Simulation summary

Formula & System & Method & Remark & Result \\
\hline
rock-salt (B1) MgO in which 4 Mg are replaced by Sc and 2 Mg are removed, per 16 formula units & most favorable arrangement found, cell and ions relaxed, space group C2/m, referred to pseudo-cubic axes a ≤ b ≤ c & r2SCAN+rVV10 & not checked against measurements & lattice constant a 4.256 Å; lattice constant b 4.256 Å; lattice constant c 4.259 Å; volume per formula unit 19.28 Å³; largest deviation of a cell angle from 90° 0.4 degrees \\
Zr-doped layered hexagonal AlN with charge-compensating cation vacancies (Zr on 6.25%, vacancies on 2.08% of cation sites), layers held flat & epitaxially strained to the (0001) plane of the wurtzite phase at 0% biaxial strain, single Al44Zr3N48 SQS & PBEsol & not checked against measurements & lattice constant a 3.158 Å; lattice constant c 4.434 Å \\
rock-salt GaN co-doped with 16.7 at.% Ca and 8.33 at.% Nb (cation basis) & zero external stress, random alloy modelled by one Ga36Ca8Nb4N48 SQS & LDA & not checked against measurements & lattice constant a 4.382 Å \\
perovskite SrTiO3 with 1 Nd for Sr and 1 Al for Ti in 8 formula units & one quasi-random cell, stress-free, space group P1, pseudocubic axes a ≤ b ≤ c & r2SCAN+rVV10 & not checked against measurements & lattice constant a 3.868 Å; lattice constant b 3.881 Å; lattice constant c 3.882 Å; volume per formula unit 58.27 Å³; mean bond angle at the anions that join octahedra 170.1 degrees; largest deviation of a cell angle from 90° 0.2 degrees \\
rock-salt ZnO with 4.17% Al substitution and 2.08% compensating cation vacancies (both per cation site) & zero external stress, random alloy modelled by one Zn45Al2O48 SQS & PBEsol & - & lattice constant a 4.253 Å \\
perovskite BaTiO3 with 1 Sc for Ti and 1 F for O in 8 formula units & lowest arrangement found, stress-free, space group Cm, pseudocubic axes a ≤ b ≤ c & r2SCAN+rVV10 & not checked against measurements & lattice constant a 4.006 Å; lattice constant b 4.006 Å; lattice constant c 4.069 Å; volume per formula unit 65.30 Å³; mean bond angle at the anions that join octahedra 172.9 degrees; largest deviation of a cell angle from 90° 0.2 degrees \\
rock-salt AlN co-doped with 12.5 at.% In and 12.5 at.% Y (cation basis) & zero external stress, random alloy modelled by one Al36In6Y6N48 SQS & r2SCAN+rVV10 & not checked against measurements & lattice constant a 4.268 Å \\
polar orthorhombic HfO2 (space group Pca2_1) with 3.12% of the cations replaced by Sr and 3.12% by W & zero external stress, random alloy modelled by one Hf30SrWO64 SQS & r2SCAN+rVV10 & not checked against measurements & lattice constant a 5.245 Å; lattice constant b 5.033 Å; lattice constant c 5.060 Å \\